DFT results

orthorhombic PdNiGe2 (space group #31) was studied in DFT-PBEsol, where its mean atomic volume equals 14.5 Å³/atom. Within DFT (LDA), Ge4OS3 (space group Pm) (remark: doubtful: it includes the strain energy of another functional's geometry) is found to have a formation energy per atom of -0.55 eV atom⁻¹. Within r2SCAN+SOC, a neutral titanium monovacancy (site 2 of 4) in orthorhombic ZrTi7N4 (space group #38) (24-atom cell, chemical potentials of the pure elements) (remark: doubtful: it includes the strain energy of another functional's geometry) is found to have a formation energy E_f of 3.74 eV. Within revPBE+D3(BJ), a sheet of CdCl2 (space group R-3m) (3 layers) is found to have an electron affinity (EA) of 4.27 eV. Within DFT (LDA), a neutral Pb interstitial in PbCdSnTe3 (space group P3m1) (24-atom cell) is found to have a N(E) within ~0.4 eV of EF of 0.246 states/eV per atom. A zinc-on-antimony substitution (site 2 of 2) in trigonal GeBi2Sb2Te7 (space group #156) (1 of 6 replaced) was studied in rev-vdW-DF2, where its lattice parameter a equals 4.320 angstrom, its c lattice constant equals 23.80 angstrom, its average distance from the dopant site to its 6 nearest neighbors equals 3.140 angstrom and its change in average atomic volume equals -0.825 %. tetragonal FeCo3PtNi3 (space group #115) was studied in DFT (LDA), where its N(E) within ~0.4 eV of EF equals 1.172 states/eV per atom, its spin polarisation of the electronic states near the Fermi level equals -47.62 % and its largest atomic spin magnetic moment equals 2.606 μ_B. tetragonal GeSn2N4 (space group #122) was studied in GLLB-SC, where its calculated electronic band gap equals 1.68 eV.